With r2SCAN meta-GGA, we obtain for AuPSi [No. 160] a shear modulus of 42.8 GPa, a Young's modulus of 110 GPa, a Poisson ratio of 0.29, a density of 6.98 g/cm³, a hydrostatic bulk modulus of 78.0 GPa and a universal anisotropy index of 3.4.

Calculations on MgNi$_2$O$_4$ [No. 88] with r2SCAN+U yield a shear modulus of 65.3 GPa, a Young's modulus of 174 GPa, a Poisson ratio of 0.34, a density of 4.92 g/cm³, a hydrostatic bulk modulus of 177 GPa and a universal anisotropy index of 1.3.

With r2SCAN+rVV10, we obtain for Hg3ZrS2Cl6 [P21/c] a shear modulus of 11.7 GPa, a Young's modulus of 30.5 GPa, a Poisson ratio of 0.30, a density of 5.18 g/cm³, a hydrostatic bulk modulus of 25.0 GPa and a universal anisotropy index of 1.0. When Hg3ZrS2Cl6 (monoclinic) is measured, the density is 5.13 g/cm³ (X-ray density).

With r2SCAN+rVV10, we obtain for Bi$_{14}$Br$_{16}$Pd [No. 2] a shear modulus of 6.1 GPa, a Young's modulus of 16.6 GPa, a Poisson ratio of 0.35, a density of 6.70 g/cm³, a hydrostatic bulk modulus of 18.3 GPa and a universal anisotropy index of 0.73.

Calculations on CuLa$_2$Te [No. 63] with r2SCAN+rVV10 yield a shear modulus of 23.4 GPa, a Young's modulus of 61.6 GPa, a Poisson ratio of 0.32, a density of 6.67 g/cm³, a hydrostatic bulk modulus of 55.6 GPa and a universal anisotropy index of 1.3.

Calculations on Ga$_3$RuSc$_4$ [No. 123] with r2SCAN meta-GGA yield a shear modulus of 55.6 GPa, a Young's modulus of 140 GPa, a Poisson ratio of 0.26, a density of 5.62 g/cm³, a hydrostatic bulk modulus of 97.0 GPa and a universal anisotropy index of 0.86.

Calculations on Sr3Ga2Sn4 [C2/m] with r2SCAN meta-GGA yield a shear modulus of 22.5 GPa, a Young's modulus of 56.9 GPa, a Poisson ratio of 0.26, a density of 5.46 g/cm³, a hydrostatic bulk modulus of 39.2 GPa and a universal anisotropy index of 0.88.

With r2SCAN meta-GGA, we obtain for HfNiRhPt [Pmmm] a shear modulus of 115 GPa, a Young's modulus of 296 GPa, a Poisson ratio of 0.28, a density of 15.2 g/cm³, a hydrostatic bulk modulus of 226 GPa and a universal anisotropy index of 0.33.

Calculations on AsBiNiO$_5$ [No. 2] with r2SCAN+U yield a shear modulus of 40.9 GPa, a Young's modulus of 104 GPa, a Poisson ratio of 0.27, a density of 6.71 g/cm³, a hydrostatic bulk modulus of 73.1 GPa and a universal anisotropy index of 1.3.

Calculations on BMo$_4$Si [No. 124] with r2SCAN meta-GGA yield a shear modulus of 147 GPa, a Young's modulus of 374 GPa, a Poisson ratio of 0.28, a density of 8.82 g/cm³, a hydrostatic bulk modulus of 277 GPa and a universal anisotropy index of 0.06.

With r2SCAN meta-GGA, we obtain for Bi$_2$ClHoO$_4$ [No. 123] a shear modulus of 42.1 GPa, a Young's modulus of 107 GPa, a Poisson ratio of 0.27, a density of 8.53 g/cm³, a hydrostatic bulk modulus of 70.5 GPa and a universal anisotropy index of 1.9.

Calculations on FSe$_2$SnSr [No. 129] with r2SCAN meta-GGA yield a shear modulus of 20.5 GPa, a Young's modulus of 52.5 GPa, a Poisson ratio of 0.28, a density of 5.26 g/cm³, a hydrostatic bulk modulus of 34.3 GPa and a universal anisotropy index of 1.7.